DFT results

- CH3Cl (space group Cmc21), at 4.5 GPa: r²SCAN+rVV10 mean atomic volume 9.0 Å³ per atom
- Ag7Cu3 (space group C2/m), at 4 GPa: r²SCAN+D3(BJ)-ATM density of states within about 0.2 eV of the Fermi energy 0.252 states/eV per atom
- CoPt3 (space group Pm-3m), -1.5% uniaxial strain along [110]: MACE-MPA-0 (machine-learned potential) E(ε) − E(0) 3.025 meV/atom, applied uniaxial stress (σ > 0 for tension) -4.554 GPa
- ZrIr2Au (space group P4/mmm): r2SCAN density 17.22 g/cc, average nearest-neighbor distance ⟨dNN⟩ 2.816 Å, lattice parameter a 4.097 Å, unit-cell edge length c 3.864 Å, average Au-site bond length (12 nearest neighbors) 2.843 Å
- AgHf2N3 (space group P-3m1): PET-OMAD-S+D3(BJ) (machine-learned potential) enthalpy of formation -1.26 eV per atom
- TaMoRh8 (space group Cmmm), -1% biaxial strain in the (001) plane: r2SCAN mean atomic volume 14.1 Å³ per atom
- LuNbSe4 (space group C2/c): HSE06 theoretical lowest direct band-gap energy E_dir 0.673 eV
- TiVFeCo (space group F-43m): rVV10 net spin moment 0.44 μ_B/atom
- Mg2Al2S2Se3 (space group P-3m1): rev-vdW-DF2 hole conductivity effective mass (directional harmonic mean) 0.539 m_e
- Na3RbK2Bi2 (space group P3m1): PBEsol mean atomic volume 38.7 Å³ per atom
- Sn3Se2Te (space group Cmc21): PET-OMAD-S (machine-learned potential) (remark: doubtful: it includes the strain energy of another functional's geometry) relative energy E_rel (reference: P-3m1 structure) 130.6 meV/atom
- LaYAl2 (space group Amm2): PET-OMat-S (machine-learned potential) Voigt–Reuss–Hill shear modulus 28.50 GPa, E_VRH 71.72 GPa, relative energy E_rel (reference: P4/mmm structure) 21.84 meV/atom, Poisson's ratio (Hill) 0.258, isotropic aggregate VP 4.468 km s⁻¹, S-wave velocity of the polycrystalline material 2.551 km s⁻¹
- TiPd2Ag4 (space group C2/m), +1% uniaxial strain along [010]: EAM (force field) (remark: doubtful: it relaxed to a cell whose proportions differ from the given one's by over 8%) E(ε) − E(0) 0.251 meV/atom, applied uniaxial stress (σ > 0 for tension) 0.501 GPa
- lanthanum stannate pyrochlore: PBE0 theoretical energy band gap 5.16 eV; vs lab value: band gap = 4.5 eV (pyrochlore)
- NiAgCuAl (space group Pmmm), +3% biaxial strain in the (001) plane: PBEsol mean atomic volume 13.3 Å³ per atom
- Ta4ZnGaC2 (space group P-6m2): PBEsol enthalpy of formation -0.51 eV per atom